First-principles data

* Na2Fe(CO3)(PO4) [P2_1/m]: r2SCAN+U electron occupation of the 3d subshell per iron atom 5.6, centroid of the occupied Fe 3d PDOS (E_VBM = 0) -5.98 eV, electron occupation of the 2p subshell per carbon atom 1.4, centroid of the occupied C 2p PDOS (E_VBM = 0) -5.74 eV, electron occupation of the 3p subshell per phosphorus atom 1.0, centroid of the occupied P 3p PDOS (E_VBM = 0) -5.50 eV
* Na4Al3Ge3O12I [P-43n]: r2SCAN meta-GGA electron occupation of the 3p subshell per aluminum atom 0.7, centroid of the occupied Al 3p PDOS (E_VBM = 0) -3.34 eV, electron occupation of the 4s subshell per germanium atom 0.5, centroid of the occupied Ge 4s PDOS (E_VBM = 0) -7.41 eV, electron occupation of the 4p subshell per germanium atom 1.0, centroid of the occupied Ge 4p PDOS (E_VBM = 0) -4.19 eV
* FeV(PO4)2F2 [P-1]: r2SCAN+U electron occupation of the 2p subshell per oxygen atom 5.0, centroid of the occupied O 2p PDOS (E_VBM = 0) -2.96 eV, electron occupation of the 2p subshell per fluorine atom 5.5, centroid of the occupied F 2p PDOS (E_VBM = 0) -4.08 eV
* Sc-Pd-Al compound Sc2PdAl3 [P6_3/mmc]: r2SCAN meta-GGA electron occupation of the 3d subshell per scandium atom 1.8, Sc 3d-band center vs. E_F (occupied states) -1.63 eV, electron occupation of the 4d subshell per palladium atom 9.3, Pd 4d-band center vs. E_F (occupied states) -3.97 eV, electron occupation of the 3p subshell per aluminum atom 2.5, Al 3p-band center vs. E_F (occupied states) -3.21 eV
* potassium indium vanadium chloride K2InVCl6 [P-1]: r2SCAN+U+rVV10 electron occupation of the 3p subshell per potassium atom 6.0, centroid of the occupied K 3p PDOS (E_VBM = 0) -13.09 eV, electron occupation of the 5s subshell per indium atom 1.9, centroid of the occupied In 5s PDOS (E_VBM = 0) -2.19 eV, electron occupation of the 5p subshell per indium atom 0.9, electron occupation of the 3d subshell per vanadium atom 3.4
* Y-Rh-Ga-Bi compound Y2Rh5Ga2Bi [P4/mbm]: r2SCAN meta-GGA electron occupation of the 4p subshell per gallium atom 2.1, Ga 4p-band center vs. E_F (occupied states) -3.66 eV, electron occupation of the 6s subshell per bismuth atom 1.6, Bi 6s-band center vs. E_F (occupied states) -11.85 eV, electron occupation of the 6p subshell per bismuth atom 3.2, Bi 6p-band center vs. E_F (occupied states) -4.02 eV
* In3Ga2Bi2 [C2/m]: r2SCAN+rVV10 electron occupation of the 5s subshell per indium atom 1.4, In 5s-band center vs. E_F (occupied states) -4.71 eV, electron occupation of the 5p subshell per indium atom 1.5, electron occupation of the 4s subshell per gallium atom 1.2, Ga 4s-band center vs. E_F (occupied states) -6.14 eV, electron occupation of the 4p subshell per gallium atom 2.0
* lanthanum indium antimonide La4InSb2 [I-42d]: r2SCAN+rVV10 electron occupation of the 5p subshell per indium atom 2.3, In 5p-band center vs. E_F (occupied states) -0.96 eV, electron occupation of the 5s subshell per antimony atom 1.5, Sb 5s-band center vs. E_F (occupied states) -9.29 eV, electron occupation of the 5p subshell per antimony atom 3.6, Sb 5p-band center vs. E_F (occupied states) -2.58 eV
* manganese hafnium tin oxide MnHfSnO6 [P4_2nm]: r2SCAN+U electron occupation of the 3d subshell per manganese atom 4.7, centroid of the occupied Mn 3d PDOS (E_VBM = 0) -4.17 eV, electron occupation of the 5d subshell per hafnium atom 1.6, centroid of the occupied Hf 5d PDOS (E_VBM = 0) -3.59 eV, electron occupation of the 5s subshell per tin atom 0.6, centroid of the occupied Sn 5s PDOS (E_VBM = 0) -6.79 eV
* tin niobium fluoride SnNbF6 [C2/m]: r2SCAN meta-GGA electron occupation of the 5s subshell per tin atom 1.9, centroid of the occupied Sn 5s PDOS (E_VBM = 0) -5.54 eV, electron occupation of the 5p subshell per tin atom 0.6, centroid of the occupied Sn 5p PDOS (E_VBM = 0) -7.62 eV, electron occupation of the 4d subshell per niobium atom 2.5, centroid of the occupied Nb 4d PDOS (E_VBM = 0) -5.62 eV
* DyZnGa [P63/mmc]: r2SCAN meta-GGA electron occupation of the 4p subshell per gallium atom 2.9, Ga 4p-band center vs. E_F (occupied states) -2.18 eV
* thallium tungsten fluoride TlWF6 [P-1]: r2SCAN+U electron occupation of the 2p subshell per fluorine atom 5.5, centroid of the occupied F 2p PDOS (E_VBM = 0) -5.11 eV